At the PBEsol on HSE06 geometries level, a C-for-Si substitution neighboring a B-for-Si substitution in β-Si3N4 [P63/m] (charge 0, spin 1/2, about C1 symmetry, nucleus: N with 3 Si at 1.75 to 1.76 Å, 2.78 Å from the atom with the most spin) shows an isotropic ¹⁴N hyperfine coupling a of 4.99 MHz, an axial ¹⁴N hyperfine coupling b (A∥ = a + 2b) of 5.06 MHz, a quadrupole coupling eQVzz/h of ¹⁴N of -1.59 MHz and a net spin on the atom (in its Voronoi cell) of 0.094 electrons.
According to scalar-relativistic LDA, an isolated neutral S–Mn atom pair (collision: head-on, energy: CM frame, electronic state: lowest found) (remark: not checked against measurements) has a distance of closest approach (at 1 eV) of 1.508 Å, a distance of closest approach (at 3 eV) of 1.455 Å, a distance of closest approach (at 10 eV) of 1.325 Å, a distance of closest approach (at 30 eV) of 1.134 Å, a distance of closest approach (at 100 eV) of 0.888 Å and a distance of closest approach (at 300 eV) of 0.687 Å.
According to GGA-PBEsol, the band of the O-H stretch of OH bonded to two Al (one mode per cell) at the reacting site before the step O-H* + O-MoF5* → (O)2MoF4* + HF (earlier: MoF6 binds at O-H and loses F as HF) on hydroxylated α-Al2O3(0001), with 15.3 bridging OH per nm² (1.4 nm² cell) (remark: not checked against measurements) has an infrared intensity (per cell, field normal to the surface) of 13 km/mol.
At the r²SCAN-D4//ωB97X-D3(BJ) level, the gas-phase dissociation InCl2Br → InClBr + Cl (remark: not checked against measurements) shows a bond dissociation energy at 0 K of 3.59 eV.